DFT results

Crystal, Space group, Functional, Bulk modulus [GPa]
NiBe₃₅Se₃₆, "P1, #1", r2SCAN, 58
Al₂Se₂S, "Cc, #9", r2SCAN, 33